Computed values

compound  system  functional  remark  standard deviation of the complete electron paramagnetic resonance line shape from hyperfine coupling to indium, gallium and hydrogen nuclei [mT]  square root of the second central moment of the full EPR spectrum due to In, Ga and H hyperfine interactions without the nucleus contributing most [mT]  unpaired-spin participation ratio relative to the cell size (about 170 atoms)
amorphous InGaZnO4 (cooled at 3 K/ps)  interstitial H (charge 0; as H on metal; nearest metals Zn at 1.7 Å, Zn at 1.7 Å, Ga at 2.8 Å, In at 3.1 Å and In at 3.2 Å)  LAK on r2SCAN geometries  not checked against measurements; a learned potential made the glass; the structure isn't a minimum in HSE06; this form is never the stable one in HSE06  15.9  10.4  0.045